Q: What does harmonic transition-state theory on RPBE//rev-vdW-DF2 give for cyclo[CH$_{2}$CH$_{2}$CH$_{2}$CH$_{2}$CH$_{2}$]_ads → cyclo[CH$_{2}$CH$_{2}$CH$_{2}$CH$_{2}$CH]_ads + H_ads at the iridium (111) surface?
A: The log10 of the reverse reaction rate per site in s⁻¹ at unit coverages and 300 °C is 9.0 and the log10 of the reactive sticking probability at 300 °C is -12.8.

Q: What does r²SCAN with a full core hole give for an O atom (neighbours Ga at 1.85 Å (which has 4 O), Zn at 2.01 Å (3 O), In at 2.06 Å (4 O)) in amorphous InGaZnO4 of low density (4.75 g/cm³) (defect-free, quenched sample 2, 1 eV broadening, energy scale calibrated to ZnO's measured peak) (remark: such values missed their lab check; a learned potential made the glass)?
A: The O K-edge XANES onset energy at σ = 0.25 Mb is 531.68 eV, the absorption-weighted mean photon energy ⟨E⟩ at the O K edge from 528 to 548 eV is 538.31 eV, the O K-edge XAS peak position (1st of 2 peaks) is 533.0 eV and the O K-edge absorption peak energy (2nd of 2 peaks) is 535.3 eV.

Task: estimate the PBEsol result for the band of the umbrella of CH3 bonded to O (3 modes per cell) at the reacting site after the step N-H* + Hf(OMe)4 → N-Hf(OMe)3* + MeOH on β-Si$_{3}$N$_{4}$(0001) with 6.0 NH$_{2}$/nm² and 6.0 NH/nm² (1.5 nm² cell) (remark: not checked against measurements; the product may have lower forms).
Answer: surface-normal component of the infrared intensity per cell 0.8 km/mol

Q: What does rev-vdW-DF2 give for the reaction Ru(cyclo[CH2CHCHCHCHCH])(CO)3* → Ru(CO)3* + cyclo[CH2CHCHCHCHCH]* on Ru(10-15) (remark: this method missed its lab check)?
A: The forward barrier E$_{a}$,fwd, referenced to the adsorbed reactant is 0.35 eV.

Q: What does rev-vdW-DF2//r²SCAN+rVV10 give for the reaction Zr-O-H* + HfCl4 → Zr-O-HfCl3* + HCl (next cycle's ligand exchange; following O-H* + ZrCl4 → O-ZrCl3* + HCl and then O-ZrCl3* + H2O → O-ZrCl2(OH)* + HCl and then O-ZrCl2(OH)* + H2O → O-ZrCl(OH)2* + HCl and then O-ZrCl(OH)2* + H2O → O-Zr(OH)3* + HCl; the grafted Zr is bonded to one O and one OH of the surface) on α-cristobalite SiO2(101) with 4.9 single silanols per nm² (1.63 nm² cell) (remark: r2SCAN+rVV10 missed its lab check on barriers; a lower path may exist)?
A: The forward reaction barrier from the adsorbed state is 1.12 eV, the E$_{TS}$ relative to separated reactants is -0.63 eV, the ΔE‡_rev (adsorbed products) is 0.02 eV and the energetic span of the reaction path, desorption included (largest rise from any state to a later one) is 1.22 eV.

Task: estimate the harmonic transition-state theory on r²SCAN+rVV10//rev-vdW-DF2 result for the reaction SiHI* → SiH* + I* on Mo(321) (remark: the same calculation in rev-vdW-DF2 missed its lab check on barriers; the saddle is mainly another motion than the bond's breaking).
Answer: decadic logarithm of the forward rate coefficient in s⁻¹ at 200 °C 10.6, decadic logarithm of the forward rate coefficient in s⁻¹ at 300 °C 10.9, decadic logarithm of the forward rate coefficient in s⁻¹ at 400 °C 11.1 and log10 of the reverse reaction rate per site in s⁻¹ at unit coverages and 300 °C -8.5

Task: estimate the HSE06 result for Al on Si's site next to interstitial O in diamond cubic Si (space group Fd-3m) (charge 0, spin 1/2, about Cs symmetry, nucleus: Al with 1 O at 1.69 Å and 3 Si at 2.39 to 2.55 Å, part of the defect, 2.55 Å from the atom with the most spin) (remark: this charge is never the stable one; probably depends on the cell's size; sensitive to the k-mesh; the isotropic part lacks core polarization).
Answer: a$_{iso}$(²⁷Al) -15.0 MHz and b(²⁷Al) = (A$_{∥}$ − A$_{iso}$)/2 17.6 MHz

Q: What does HSE06 ΔSCF on r²SCAN geometries give for the $\mathrm{W_{Hf}}$-$\mathrm{O_{i}}$ associate in monoclinic HfO$_{2}$ (charge 0, atom: O with 1 W at 1.97 Å, 2 Hf at 2.22 to 2.28 Å and 4 O at 2.26 to 2.51 Å, part of the defect) (remark: such values missed their lab check)?
A: The O 1s core-level binding energy shift relative to the average over O sites in the perfect crystal is -0.44 eV.

Q: What does PBE0-D3(BJ)//ωB97X-D3(BJ) give for the gas-phase dissociative ionization e⁻ + P(NMe2)3 → P(NMe2)2⁺ + NMe2 + 2 e⁻ (remark: not checked against measurements)?
A: The 0 K thermochemical threshold energy is 8.33 eV.

Q: What does LDA give for polar orthorhombic (Pca21) ZrO2 with La on 3.12% of the cation sites, Gd on 3.12% of the cation sites and compensating vacancies on 1.56% of the O sites (stress-free, one quasi-random Zr30LaGdO63 cell, single domain, axis 1 the long one and 3 along the polarization as counted from fluorite) (remark: not checked against measurements)?
A: The C44 is 82 GPa, the C55 is 84 GPa and the C66 is 114 GPa.

Q: What does LAK on r²SCAN geometries give for an O atom (bonded to 2 In and 1 Ga at 1.86 to 2.11 Å) in a-InGaO (In:Ga = 1:1) (defect-free, quenched sample 3) (remark: such values missed their lab check; a learned potential made the glass)?
A: The oxygen-17 quadrupolar coupling C_Q is 5.23 MHz.

Q: What does transition-state theory on rev-vdW-DF2//r²SCAN+rVV10 give for bis(ethylbenzene)molybdenum adsorbed on a full inhibitor layer of (dimethylamino)trimethylsilane (bound by SiMe3(NMe2) → SiC5H14N* + ½ H2; 2.0 per nm²) on bare W(110) (1.48 nm² cell) (remark: not checked against measurements; a structure isn't fully relaxed; with estimated vibrations)?
A: The Arrhenius activation energy E$_{a}$,des for desorption of the intact molecule, T = 250 °C is 0.57 eV, the decadic logarithm of the molecular desorption rate constant in s⁻¹ at 150 °C is 11.7 and the decadic logarithm of the molecular desorption rate constant in s⁻¹ at 250 °C is 13.0.